Computed values

[B3LYP-D4/C-PCM with no outer waters] [SnCl2(OH)3(H2O)]− in water, octahedral, singlet: shortest bond length from Sn to Cl = 2.466 Å, longest bond length from Sn to Cl = 2.514 Å, shortest bond length from Sn to hydroxide = 2.034 Å, longest bond length from Sn to hydroxide = 2.039 Å, bond length from Sn to water = 2.356 Å
[B3LYP-D4/C-PCM with no outer waters] SnCl4(OH)2²⁻ (aq), octahedral, singlet: shortest bond length from Sn to Cl = 2.501 Å, longest bond length from Sn to Cl = 2.537 Å, bond length from Sn to hydroxide = 2.053 Å